DFT results

Task: estimate the r²SCAN result for barium gold antimonide (BaAu10Sb) in Pmmm.
Answer: theoretical SOC-corrected band gap 0.00 eV

Q: What does r²SCAN give for Rh2PtSn4 intermetallic in R-3m?
A: The R at λ = 450 nm is 50 %, the R at λ = 550 nm is 48 %, the R at λ = 633 nm is 49 % and the R at λ = 650 nm is 50 %.

Q: What does r2SCAN+rVV10 give for C10H15NO3 in P21?
A: The C 2p electron count per atom (filled states) is 2.7, the band center ε_2p − E_VBM of occupied C states is -4.97 eV, the H 1s electron count per atom (filled states) is 0.7, the band center ε_1s − E_VBM of occupied H states is -5.13 eV, the O 2p electron count per atom (filled states) is 4.6 and the band center ε_2p − E_VBM of occupied O states is -3.28 eV.

Task: estimate the r²SCAN result for yttrium ruthenium rhodium phosphide (YRuRhP2) in I-4m2.
Answer: ε1 at 633 nm 0.43 and imaginary part of the dielectric constant at a wavelength of 633 nm 17